Sr2SeH2 (C2/m) / HSE06 / computed energy band gap 3.10 eV
Ga3Pd2Ca3Ge(10-10) slab (P-62m, hexagonal), slab thickness = 12.6 Å / HSE06 / computed energy band gap 0.00 eV
GaKSe2(001) slab (C2/c, monoclinic), slab thickness = 5.4 Å / GGA-PBEsol / computed energy band gap 2.50 eV
CuNbTe2(010) slab (P2_1/m, monoclinic), slab thickness = 3.8 Å / PBEsol+DMFT / computed energy band gap 0.00 eV
MoNi2 (P6/mmm), (10-10) surface, 10.5 Å film / r2SCAN+rVV10 / computed energy band gap 0.00 eV
copper(II) tantalate (P-1, triclinic) / PBEsol+DMFT (remark: not the ground state) / computed energy band gap 3.35 eV [observed: CuTa2O6 (phase not stated): band gap = 2.4 eV]
CuCsO (I4/mmm, tetragonal) / RS-DDH / computed energy band gap 3.33 eV
Al5P3Sb2 (Imm2, orthorhombic) / ωB97X / computed energy band gap 5.41 eV